First-principles data

Compound  Space group  System  Method  Remark  Result
hexagonal ZrNbN2  P-6  -  SCAN+rVV10  -  DOS near EF (about ±0.4 eV) 0.401 states/eV per atom
tetragonal Fe3N2  I4/mmm  ε_[100] = +1.5%, uniaxial  rev-vdW-DF2  not the ground state  calculated bandgap 0.00 eV
trigonal RbNaAg2Se2  P-3m1  -  DFT (r2SCAN)  -  calculated bandgap 0.48 eV
orthorhombic ordered Mg0.75Cd0.25O  Pmmm  -  DFT (r2SCAN)  -  lattice parameter a 3.060 Å; unit-cell parameter b 4.381 Å; unit-cell edge length c 6.207 Å; crystal density 4.976 g/cm^3; avg. NN distance rNN 2.122 Å; minimum first-shell distance around Mg 2.065 Å
monoclinic Ca4Pt  P2/m  -  hybrid DFT (HSE06)  -  lowest optical-branch frequency at the BZ center (negative for an imaginary mode) 59.33 1/cm
Be2CuInS4  I-42m  on the lattice of Be2CuGaS4  DFT (r2SCAN)  -  lowest optical-branch frequency at the BZ center (negative for an imaginary mode) 115.3 1/cm; ε∞ (isotropic average) 6.202; static refractive index n(0) averaged over directions 2.490; refractive index difference ne − no 0.026
W2SiGe  P2/m  -  DFT (PBEsol)  -  polycrystalline transverse sound velocity 2.295 km/s; Debye characteristic temperature from elastic data 312.9 K
V3Ta2NbC6  P-3m1  -  DFT-LDA  -  DOS near EF (about ±0.4 eV) 0.442 states/eV per atom
hexagonal TaAu3  P-6m2  -  DFT (PBEsol)  -  300 K lattice-scattering resistivity in the basal plane 11.50 uOhm cm; 300 K lattice-scattering resistivity along c 19.62 uOhm cm; dimensionless electron–phonon coupling λel-ph 0.375; electronic mean free path at room temperature 9.297 nm
In2GaAlAs4  I-4  -  PET-MAD-S 1.6 (machine-learned potential)  -  lattice thermal conductivity (κxx + κyy + κzz)/3 at room temperature 16.46 W/(m·K); κL perpendicular to c at room temperature 17.14 W/(m·K); lattice contribution to the c-axis thermal conductivity at room temperature 15.11 W/(m·K); average lattice thermal conductivity of the isotopically pure crystal at room temperature 16.53 W/(m·K)
RuSn  Pm-3m  -  sX-LDA  -  mean atomic volume 16.0 Å³ per atom
trigonal CdZn2Se2Te  P3m1  -  DFT-LDA  -  ΔEf -0.47 eV per atom